interstitial H at the coincidence interface of RuAl(110) with Ti-terminated TiN(111) (one solute atom per 1.64 nm², matched at 13:21 surface cells, rotated by 11.3°, TiN strained by 1.7% and -1.2%) was studied in RPBE (remark: not checked against measurements; an idealized interface, with no sites tried inside the TiN), where its ground-state-site segregation energy from an interstitial site in bulk RuAl (negative if energetically favourable) equals -0.60 eV.